Calculated properties

low-cristobalite SiO2 (101) facet terminated by single silanols at 4.9/nm², Hf atom (in ClH2HfO2; bonded to 2 O and Cl, and to 2 O of the surface) of the adsorbed product of the step O-HfCl2(OH)* + H2O → O-HfCl(OH)2* + HCl (earlier: HfCl4 binds at O-H and loses Cl as HCl, then H2O replaces the grafted group's Cl with OH, releasing HCl), surface coverage 0.61 nm⁻² / r2SCAN ΔSCF on r2SCAN+rVV10 geometries (remark: not checked against measurements; the product may have lower forms; less sure for a transition metal in a compound) / core-level Hf 4f7/2 binding-energy shift (relative to Hf bonded to 4 Cl in gaseous HfCl4) -1.15 eV / initial-state part of the Hf 4f7/2 shift (relative to Hf bonded to 4 Cl in gaseous HfCl4) -0.92 eV / final-state (screening) part of the Hf 4f7/2 shift (relative to Hf bonded to 4 Cl in gaseous HfCl4) -0.23 eV
aminated monoclinic HfO2(001), with 3.8 bridging NH2 and 3.8 bridging OH per nm², Hf atom (in C6H18HfN3; bonded to 3 N, and to N and 2 O of the surface) of the adsorbed product of the step N-H* + Hf(NMe2)4 → N-Hf(NMe2)3* + HNMe2, coverage 0.95 per nm² / HSE06 ΔSCF on r2SCAN+rVV10 geometries (remark: not checked against measurements; the surface is metastable, as it has a lower form; the product may have lower forms; less sure for a transition metal in a compound) / core-level Hf 4f7/2 binding-energy shift (relative to Hf bonded to 4 N in gaseous Hf(NMe2)4) -0.34 eV
(0001) surface of β-Si3N4 with OH and NH coverages of 6.0 and 6.0 nm⁻², Hf atom (in Cl3Hf; bonded to 3 Cl, and to O of the surface) of the adsorbed product of the step O-H* + HfCl4 → O-HfCl3* + HCl, surface coverage 0.67 nm⁻² / HSE06 ΔSCF on r2SCAN+rVV10 geometries (remark: not checked against measurements; the surface is metastable, as it has a lower form; the product may have lower forms; less sure, as electrons probably drifted into a level that the hole pulls down; less sure for a transition metal in a compound) / core-level Hf 4f7/2 binding-energy shift (relative to Hf bonded to 4 Cl in gaseous HfCl4) -0.85 eV